According to r2SCAN+rVV10, Ba2SrCdS4 (space group Cmmm, no. 65) (remark: doubtful: it includes the strain energy of another functional's geometry) has an E_f of -1.93 eV per atom.
At the LDA level, Sr2ZnSe2F2 (space group P-4m2) (on the lattice of Sr2ZnTe2F2) shows a min. optical phonon freq. at Γ (imag. as negative) of 61.74 cm^-1.
At the MACE-MPA-0 (machine-learned potential) level, L12 Pd3Sn ((110) in-plane biaxial strain of +2%) (remark: without LO-TO splitting) shows a top zone-centre optical mode of 186 cm^-1.
At the LDA level, ordered Mg0.75Hg0.25S (space group P-43m, no. 215) (remark: without LO-TO splitting) shows a top zone-centre optical mode of 362 cm^-1.